Calculated properties

Formula; Case; Theory; Remark; Result
aqueous [Al(C6H4O2)3]³⁻ ion; "octahedral, singlet, ligand bound by 6 phenolic O; ligand, in any protonation state: catecholate"; B3LYP-D4/C-PCM with 12 explicit outer waters; -; "average of the Al–O(Ar) bond lengths 1.919 angstrom; no. of H-bonds donated to outer H₂O 0.00; hydrogen-bond number NHB (donor: outer waters, acceptor: solute) 9"
HfO2 (polar orthorhombic Pca2₁) doped with Eu on 6.25% of the cation sublattice and charge-balanced by vacancies on 1.56% of O sites; σ = 0, Hf30Eu2O63 SQS (one configuration), homogeneous P reversal through P4_2/nmc; HSE06 on r²SCAN+rVV10 geometries; "the tetragonal structure is distorted; 4f levels left out"; computed band gap (at the transition state) 5.39 eV
gaseous ScH(NHMe)2; name: hydridobis(methylamido)scandium; binary-encounter-Bethe (BEB) theory on G0W0 levels//ωB97X-D3(BJ); not checked against measurements; "maximum total EI cross section 16.4 Å²; electron energy at which the ionization cross section peaks 72 eV"
initially clean TiN(100) with 8.4 O atoms added per nm²; recoil ejection of TiO from the surface, TiO (bridging ligands included) given a 13.85 eV kick normal to and out of the surface, 5 Ti-N and 1 O-Ti bonds to the surface, Ti lying 1.80 Å below the top atom, 0.71 nm² lateral cell, 0 K, one MD run; r²SCAN molecular dynamics; -; "magnetization integrated over the atomic spheres of the TiO at 8.37 fs 0.00 Bohr magnetons; magnetization integrated over the atomic spheres of the TiO at 17.6 fs 0.00 Bohr magnetons; magnetization integrated over the atomic spheres of the TiO at 28.06 fs 0.69 Bohr magnetons; magnetization integrated over the atomic spheres of the TiO at 39.82 fs 0.83 Bohr magnetons; magnetization integrated over the atomic spheres of the TiO at 52.42 fs 0.93 Bohr magnetons; magnetization integrated over the atomic spheres of the TiO at 67.57 fs 0.93 Bohr magnetons"